DFT results

| Compound | Space group | System | Functional | γ_surf [J m⁻²] |
|---|---|---|---|---|
| Cu3GaTe4 | I-42m | (114) surface | r2SCAN+rVV10 | 0.59 |
| lithium iron fluoride Li3FeF6 | R-3 | (11-20) slab | DFT-r2SCAN | 0.38 |
| Ba4InTaO8 | Cmmm | (010) surface | DFT-r2SCAN | 0.59 |
| potassium lithium sulfide KLiS | P63/mmc | (10-11) slab | DFT-r2SCAN | 0.44 |
| nickel arsenide Ni3As2 | Ibam | (010) slab, spin-unpolarized | DFT-r2SCAN | 0.65 |
| Sr2YSbO6 | P21/c | (001) surface | DFT-r2SCAN | 1.23 |
| hafnium silicide Hf2Si | I4/mcm | (312) slab | DFT-r2SCAN | 2.34 |
| intermetallic ScHf3Co8(10-11) | R3m | - | DFT-r2SCAN | 2.40 |